Computed values

* zinc-blende Ge0.5Si0.5, Nb_Ge: r2SCAN with HSE06 band edges (remark: a charge may not be stable; unreliable, as a larger cell changes the relaxation energy greatly) relaxation energy E_rel (electron capture, initial charge 0) 0.19 eV
* hexagonal boron nitride, Si_B–C_B complex, at the measured lattice, charge +1, spin 1/2, about C1 symmetry, nucleus: N with 3 B at 1.45 Å, 3.0 Å from the atom with the most spin: DFT-HSE06 ¹⁴N principal hyperfine coupling constant (smallest in magnitude) 11.8 MHz, intermediate-magnitude principal value of the ¹⁴N hyperfine tensor 11.8 MHz, principal ¹⁴N hyperfine coupling constant of largest magnitude 24.8 MHz, core spin-polarisation contribution to the ¹⁴N Fermi contact term -3.89 MHz
* chlorinated α-Al2O3(0001) surface: 5.1 terminal Cl per nm², 5.1 bridging OH per nm², reaction O-H* + AlCl3 → O-AlCl2* + HCl (first ligand exchange), computational cell spanning 1.37 nm^2: RPBE//r2SCAN+rVV10 (remark: r2SCAN+rVV10 missed its lab check on barriers; a higher saddle may lie on the way) Ea (largest rise from a local minimum to a saddle point) 2.53 eV, transition state energy ETS referenced to the non-interacting reactants 3.17 eV, Ea,rev, largest minimum-to-saddle rise 1.78 eV, overall energy barrier including desorption (largest rise from any state to a subsequent one) 3.17 eV
* A-type lanthana, N_O–N_O complex, charge -1, spin 1/2, on the O site with 6 La at a mean 2.73 Å and the O site with 4 La at a mean 2.39 Å, about Cs symmetry, nucleus: O with 4 La at 2.37 to 2.45 Å, 3.07 Å from the atom with the most spin: DD-PBE0 on HSE06 geometries (remark: this charge is never the stable one) isotropic part of the ¹⁷O hyperfine tensor -3.11 MHz, ¹⁷O anisotropic hfi parameter (A∥ − a)/2 -3.11 MHz, ¹⁷O quadrupole coupling constant -0.55 MHz, atomic spin population (Voronoi partitioning) 0.020 electrons